{"formula": "gas-phase dissociative ionization e⁻ + Rh(C5Me5)(CO) → Rh(C5Me5)⁺ + CO + 2 e⁻", "xc": "r2SCAN-D4//ωB97X-D3(BJ)", "remark": "not checked against measurements; a ground state's spin is unsure", "thermochemical threshold at 0 K [eV]": 7.93}
{"formula": "gaseous RuF2(CO)4", "case": "name: tetracarbonyldifluororuthenium", "xc": "ωB97X-D3(BJ)", "E_ZPE [eV]": 1.049}
{"formula": "O-terminated TiN(111) (1 ML of O on the sites of the next N layer, with H on one third of the O atoms)", "case": "surface Ti atom (bonded to 3 O, and to O of the adsorbate; 0.6 Å above the adsorbate-free surface's top heavy atom) beside reacted O3 (split into O (on Ti) and O2 (on Ti)), 1.08 nm⁻² coverage", "xc": "r2SCAN+rVV10", "remark": "an idealized termination; other products may be lower", "minimum Ti–O bond length [Å]": 1.79, "max. Ti-O bond distance [Å]": 1.85, "surface–adsorbate Ti–O bond length [Å]": 1.83}
{"formula": "Ce-doped polar orthorhombic HfO2 (Pca2₁) with Ce on 6.25% of cation sites", "case": "(001)-oriented film at -3% epitaxial strain, biaxial, one Hf30Ce2O64 special quasirandom structure, uniform switching through the t-phase", "xc": "LDA", "remark": "the same calculation in r2SCAN+rVV10 missed its lab check; real films switch at far lower fields", "theoretical intrinsic coercivity from the steepest slope of the polarization-reversal path, forward [MV/cm]": 16.0, "backward intrinsic coercive field (maximum-slope estimate from the switching path) [MV/cm]": 15.6}
{"formula": "diamond cubic silicon", "sg": "Fd-3m, #227", "case": "pair made of substitutional Ge and a Cr interstitial, charge +1, spin 5/2, about C2v symmetry, nucleus: Si with 4 Si at 2.33 to 2.35 Å, 4.82 Å from the atom with the most spin, mean of 2 alike", "xc": "DD-PBE0 on HSE06 geometries", "spin-up minus spin-down electron count in the atom's Voronoi cell [electrons]": 0.016}
{"formula": "4H-silicon carbide", "sg": "P6_3mc, #186", "case": "Ta interstitial, 4H polytype, charge 0, spin 1/2, about C3v symmetry, nucleus: Ta with 6 C at 2.19 to 2.36 Å and 6 Si at 2.25 to 2.48 Å, part of the defect and with the most spin", "xc": "PBEsol on HSE06 geometries", "remark": "transition-metal guests' couplings missed their lab check; much of the isotropic part may be the PAW potential's error; the PAW potential made test molecules' isotropic parts too large; the orbital term is left out, and may be large; the isotropic part lacks core polarization", "A_iso(¹⁸¹Ta) [MHz]": -103}
{"formula": "amorphous SiO2 with a surface OH density of 4.1 nm⁻²", "case": "etch step (*O)3SiF + Cl2(g) → (*O)2SiClF + *OCl (Cl2 breaking the Si-O back bond), Si site with initial bond lengths Si-F 1.58 Å and Si-O 1.60, 1.61, 1.63 Å, breaking the 1.63 Å bond, 1.45 nm² cell", "xc": "HSE06-D3(BJ)//r2SCAN+rVV10 with a CCSD(T) cluster correction", "remark": "r2SCAN+rVV10 missed its lab check on barriers; a lower path may exist; one patch of a glass that a learned potential made; one site of one small amorphous model; the reference surface relaxed to a lower form; the surface is metastable, as it has a lower form", "barrier height ΔE‡ above the adsorbed pre-reaction complex [eV]": 3.85, "TS energy relative to isolated reactants [eV]": 3.41, "reverse activation energy [eV]": 2.69, "overall reaction barrier, taken as the greatest climb from any state to one after it [eV]": 3.85}
{"formula": "otherwise H-covered Si(001)-2×1 with rebonded SB steps", "case": "reaction SiHCl3(g) → SiHCl2* + Cl* (dissociative adsorption; SiHCl2 goes to the Ge atom and Cl to the Si atom) at two neighbouring rebonded atoms at a step's foot (bare Si and bare Ge), 4.73 nm² cell", "xc": "HSE06-D3(BJ)//r2SCAN+rVV10", "remark": "r2SCAN+rVV10 missed its lab check on barriers", "ΔE‡ (from the adsorbed state) [eV]": 0.24, "E_TS relative to separated reactants [eV]": -0.39, "reverse activation energy [eV]": 2.14, "effective energy barrier (largest climb from any state to any later state on the path) [eV]": 0.24}
{"formula": "polar orthorhombic ZrO2 (space group 29) with cation-site Mg at 3.12% and compensating O vacancies on 1.56% of the O sublattice", "case": "zero pressure, single Zr31MgO63 SQS realization, uniform (no nucleation or domain walls) switching via Pbcm with through-plane O displacement past the cations", "xc": "GGA-PBEsol", "remark": "the same calculation in r2SCAN+rVV10 missed its lab check; real films switch at far lower fields", "theoretical intrinsic coercivity from the steepest slope of the polarization-reversal path, forward [MV/cm]": 14.2, "backward intrinsic coercive field (maximum-slope estimate from the switching path) [MV/cm]": 14.2}
{"formula": "W(110)–monoclinic HfO2(010)–W(110) junction with O added at an areal density of 5.6 nm⁻²", "case": "O atom (bonded to 4 Hf at 2.06 to 2.57 Å; 4.3 Å into the monoclinic HfO2(010) from the electrode's outer plane) in a stack", "xc": "r2SCAN ΔSCF", "remark": "atoms' shifts narrowly missed their lab check; one small model of the interface; the oxide's binding energies are probably too high", "binding energy of the oxygen 1s core level from the Fermi energy, calibrated using one experimental line [eV]": 531.08}
{"formula": "gas-phase reaction WMeF5 → WF5 + Me", "xc": "a collision-limit estimate on r2SCAN-D4//PBE0-D3(BJ)", "remark": "not checked against measurements", "log₁₀ of the upper-bound high-pressure-limit rate coefficient in s⁻¹ at 200 °C": -4.5, "log₁₀ of the upper-bound high-pressure-limit rate coefficient in s⁻¹ at 300 °C": -0.5, "log₁₀ of the upper-bound high-pressure-limit rate coefficient in s⁻¹ at 400 °C": 2.2}
{"formula": "clean Ir(111) surface", "case": "surface Ir atom (bonded to 9 Ir, and to O of the adsorbate; 0.1 Å above the adsorbate-free surface's top heavy atom) beside intact adsorbed SiMe3(OMe), 0.98 nm⁻² coverage", "xc": "PBEsol ΔSCF on r2SCAN+rVV10 geometries", "remark": "its lab check passed, but had no case like this", "binding energy E_b of the iridium 4f7/2 level with respect to the Fermi energy after calibration to one experimental line [eV]": 60.53, "E_B(Ir 4f7/2) − E_B(substrate Ir 4f7/2) [eV]": -0.28}
{"formula": "gaseous MoCl2(PMe3)2⁺", "case": "quartet, cation of: dichlorobis(trimethylphosphine)molybdenum", "xc": "PBE0-D3(BJ)//ωB97X-D3(BJ)", "remark": "a ground state's spin is unsure", "electronic energy of the S = 1/2 state relative to the S = 3/2 state [eV]": 0.08}
{"formula": "gas-phase dissociative electron attachment e⁻ + iPr-fmd → CH3CHNCHNCH(CH3)2⁻ + CH3", "case": "parent molecule: the neutral radical of the N,N'-diisopropylformamidinato ligand", "xc": "CCSD(T)//ωB97X-D3(BJ)", "remark": "not checked against measurements", "thermochemical threshold at 0 K [eV]": 1.14}
{"formula": "gaseous B(NMe2)2", "xc": "ωB97M-V//PBE0-D3(BJ)", "multiplicity (2S + 1) of the ground state": 2}
{"formula": "elementary step cyclo[CCCCHCHCH]* ⟶ CCHCHCHCC* on the Al-terminated (100) facet of RuAl", "xc": "rev-vdW-DF2", "remark": "this method missed its lab check; only an estimate, as no saddle converged", "barrier height from the adsorbed reactant to the transition state [eV]": 2.16}
{"formula": "N_O defect in amorphous InGaZnO4 with a low mass density of 5.24 g cm⁻³", "case": "at an O position whose bonds measured 1.82 and 1.89 Å to Ga and 2.03 Å to Zn before the defect was introduced", "xc": "DD-PBE0", "remark": "a learned potential made the glass; not checked against measurements, and a related check on crystals missed; one site in one model", "incorporation energy of ½N2 into the O vacancy (initial charge 0, final charge -1, Fermi energy at the CBM, negative if exothermic) [eV]": -0.89, "incorporation energy of ½N2 into the O vacancy (initial charge +2, final charge -1, Fermi energy at the CBM, negative if exothermic) [eV]": -1.32}
{"formula": "pristine (110) surface of RuO2", "case": "H2 adsorbed, 1.18 nm² surface unit cell", "xc": "transition-state theory on r2SCAN+rVV10", "remark": "r2SCAN+rVV10's magnetism here may be an artefact", "Arrhenius E_des for intact molecular desorption at 250 °C [eV]": 0.38, "log10 of the pre-exponential factor for molecular desorption in s⁻¹ at 250 °C": 15.1, "log10(k_des/s⁻¹) for molecular desorption at 150 °C": 10.6, "log10(k_des/s⁻¹) for molecular desorption at 250 °C": 11.4, "log10(k_des/s⁻¹) for molecular desorption at 350 °C": 12.0, "log10(k_des/s⁻¹) for molecular desorption at 450 °C": 12.4}
{"formula": "scission of CHNH* into CNH* and H* on the (100) face of the δ phase of Ni2Si terminated by Ni (axes b < a < c)", "xc": "RPBE//rev-vdW-DF2", "remark": "not checked against measurements", "reaction energy for separately adsorbed reactants and products [eV]": 0.35}
{"formula": "gas-phase reaction Al(CH3CH(CH3)O)(CH3)2 + Si(OH)(CH3)(OSiH3)2 → Al(OSi(CH3)(OSiH3)2)(CH3CH(CH3)O)(CH3) + CH4", "case": "second reactant: a molecular model of a silanol beside a methyl; surface modeled: a low-k organosilicate", "xc": "transition-state theory with Eckart tunneling on PW6B95-D3(BJ)//ωB97X-D3(BJ)", "remark": "not checked against measurements; overstated, as the saddle lies below the reactants", "log10 of the high-pressure-limit rate constant (cm³ molecule⁻¹ s⁻¹) at 100 °C": -12.8, "log10 of the high-pressure-limit rate constant (cm³ molecule⁻¹ s⁻¹) at 200 °C": -14.0, "log10 of the high-pressure-limit rate constant (cm³ molecule⁻¹ s⁻¹) at 300 °C": -14.7, "log10 of the high-pressure-limit rate constant (cm³ molecule⁻¹ s⁻¹) at 400 °C": -15.2}
{"formula": "monoclinic hafnium oxide", "sg": "P2_1/c, #14", "case": "pair made of a C atom occupying an O lattice site and a N atom occupying an O lattice site, ground-state structure at each charge state q", "xc": "HSE", "remark": "the supercell may bias an open shell's anisotropy; not checked against measurements", "(+3/+2) charge transition level above the VBM at -1.5% hydrostatic volume change [eV]": 2.819, "(+3/+2) charge transition level above the VBM at +1.5% hydrostatic volume change [eV]": 2.921, "thermodynamic transition level ε(+3/+2) relative to the valence band maximum under -2% biaxial strain in the (001) plane [eV]": 2.854, "thermodynamic transition level ε(+3/+2) relative to the valence band maximum under +2% biaxial strain in the (001) plane [eV]": 2.950, "(+3/+2) charge transition level above the VBM at -1% strain under uniaxial stress along [100] [eV]": 2.899, "(+3/+2) charge transition level above the VBM at +1% strain under uniaxial stress along [100] [eV]": 2.826}
{"formula": "3R-Ta2CS2", "sg": "R-3m", "case": "r2SCAN structure", "xc": "LAK + Boltzmann transport with a constant mean free path", "remark": "the same calculation in r2SCAN missed its lab check; without dispersion, so weakly bound layers or chains may lie too far apart; so anisotropic that a polycrystal's value can lie far from the mean; numerically unsure, as it hardly conducts in one direction", "initial slope dρ_H/dB of the ordinary Hall resistivity for B ∥ a at 295 K (negative if electron-like) [×10⁻¹⁰ m³/C]": 6.38, "ordinary weak-field Hall coefficient at 295 K with the field along the c axis (negative for electron-like carriers) [×10⁻¹⁰ m³/C]": -1.71, "ordinary R_H at 295 K (low-field limit, directional average, negative if electron-like) [×10⁻¹⁰ m³/C]": 3.68}
{"formula": "cubic nickel monoaluminide", "sg": "Pm-3m, #221", "case": "suspended (110)-oriented film, 1.82 nm in thickness,, slab of 9 atomic layers, ordered N adlayer (8.6 atoms/nm²) on the top surface, 300 K, transport along [001]", "xc": "r²SCAN", "remark": "not checked against measurements; the adsorbed layer is unstable against desorbing as molecules", "width-normalised ballistic conductance for a chemical potential shift of -0.2 eV [G₀/nm]": 19.1, "width-normalised ballistic conductance for a chemical potential shift of -0.1 eV [G₀/nm]": 18.5, "width-normalised ballistic conductance for a chemical potential shift of +0.1 eV [G₀/nm]": 18.0, "width-normalised ballistic conductance for a chemical potential shift of +0.2 eV [G₀/nm]": 18.2}
{"formula": "the reaction Mo(C6H6)(CO)3(g) + 3/4 CH3CH(CH3)OH(g) → Mo(s) + 5/4 C6H6(g) + 3/4 CH3C(CH3)O(g) + 3/2 CO2(g)", "xc": "ωB97M-V with measured sublimation enthalpies", "remark": "this method missed its lab check", "heat of reaction at 298 K (ΔH) [eV]": -1.80}
{"formula": "gas-phase dissociation GaMe3(AsH3) → GaMe3 + AsH3", "xc": "CCSD(T)//ωB97X-D3(BJ)", "remark": "not checked against measurements", "0 K bond dissociation energy [eV]": 0.22}
{"formula": "polar orthorhombic HfO2 (space group 29) with cation-site Pb at 3.12% and compensating O vacancies on 1.56% of the O sublattice", "case": "zero stress, one Hf31PbO63 special quasirandom structure (SQS)", "xc": "r2SCAN+rVV10", "unit-cell volume per cation site [Å3]": 33.28, "d_polar, anion average, referenced to fluorite sites [Å]": 0.284}
{"formula": "β-Si3N4", "sg": "P63/m", "case": "Ge on Si's site next to a vacancy of N, charge +1, on the N site with 3 Si at 1.73 to 1.74 Å, atom: N with 2 Si at 1.71 to 1.74 Å and 1 Ge at 1.89 Å, 1.9 Å from the defect", "xc": "r2SCAN ΔSCF", "remark": "such values missed their lab check", "N 1s BE shift referenced to the same crystallographic site in the pristine host [eV]": 0.08, "N 1s XPS chemical shift vs. the mean of all nitrogen sites in the defect-free crystal [eV]": 0.18, "initial-state component of the nitrogen 1s XPS chemical shift, referenced to the same crystallographic site in the defect-free host [eV]": 0.45, "final-state contribution to the N 1s core-level shift relative to the same site in the perfect crystal [eV]": -0.37}
{"formula": "pseudomorphic Nb on single-layer WSe2", "xc": "rev-vdW-DF2", "remark": "the same calculation in r2SCAN+rVV10 missed its lab check on wetting", "per-atom energy of deposited monolayer 1 relative to the unstrained bulk metal (negative if the film wets the substrate) [eV]": 2.63, "layer-resolved formation energy per atom, ML 2, relative to unstrained bulk metal [eV]": -0.23, "layer-resolved formation energy per atom, ML 3, relative to unstrained bulk metal [eV]": 0.30, "Δγ = (E_ML/sub − E_sub − N E_bulk)/A [J/m^2]": 4.45}
{"formula": "alpha-alumina", "case": "Ru diffusing interstitially, path: the lowest for long-range travel within one plane, charge +1", "xc": "GGA-PBEsol", "remark": "a rival form or path lies close; the supercell may bias an open shell's anisotropy; not checked against measurements", "biaxial strain sensitivity of the activation energy for migration, (001) plane, tension positive [meV/%]": -20, "lower limit over orientations of the slope of hopping barrier versus tensile strain, uniaxial loading along [100] [meV/%]": -65, "upper limit over orientations of the slope of hopping barrier versus tensile strain, uniaxial loading along [100] [meV/%]": 37}
{"formula": "cubic zinc telluride", "case": "P atom occupying a Zn lattice site", "xc": "HSE", "closest phosphorus–tellurium distance, charge state +1 [Å]": 2.59, "phosphorus displacement from the lattice site in the +1 charge state [Å]": 0.14, "closest phosphorus–tellurium distance, charge state 0 [Å]": 2.59, "phosphorus displacement from the lattice site in the 0 charge state [Å]": 0.84, "closest phosphorus–tellurium distance, charge state -1 [Å]": 2.57, "phosphorus displacement from the lattice site in the -1 charge state [Å]": 1.10}
{"formula": "reaction BCl2(OH2)(g) + e⁻ → BCl(OH2)(g) + Cl⁻(g)", "xc": "ωB97M-V//ωB97X-D3(BJ)", "remark": "not checked against measurements; a ligand is only loosely held, with no true bond", "thermochemical threshold at 0 K [eV]": 0.02}
{"formula": "elementary step SiHF* + * → SiH* + F* on CoSi2(111) with Si termination", "xc": "RPBE//rev-vdW-DF2", "barrier height from the adsorbed reactant to the transition state [eV]": 1.04}